Calculated properties

HSE06 hybrid DFT gives Pt2Ni3Pb4 (P3m1) (at 3 GPa) a calculated bandgap energy of 0.00 eV.
EAM (force field) predicts that AlCuNiAg (Pmmm) (remark: doubtful: it relaxed to a cell whose proportions differ from the given one's by over 8%) has an average volume per atom of 14.6 A^3/atom.
BEEF-vdW gives NiV<sub>7</sub> (Im-3m) a K<sub>0</sub> of 188 GPa.
HSE06 hybrid DFT predicts that SrBaS<sub>2</sub>O<sub>8</sub> (P-3m1) (remark: doubtful) has a harmonic mean of the directional hole effective masses of 2.909 mₑ.
MACE-MPA-0 (machine-learned potential) gives Hg<sub>7</sub>Se<sub>5</sub>Te<sub>2</sub> (R3m) a K<sub>0</sub> of 39 GPa.
MACE-MPA-0 (machine-learned potential) gives CsTlZn2Sb2 (P-3m1) a lowest optical phonon frequency at Γ (imaginary shown as negative) of 38.36 cm⁻¹.
PET-OMAD-S (machine-learned potential) predicts that TlAg<sub>2</sub>BaSe<sub>4</sub> (I-42m) has a lowest optical phonon frequency at Γ (imaginary shown as negative) of 22.08 cm⁻¹.
BEEF-vdW predicts that SbTe3 (Cmcm) has a calculated bandgap energy of 0.00 eV.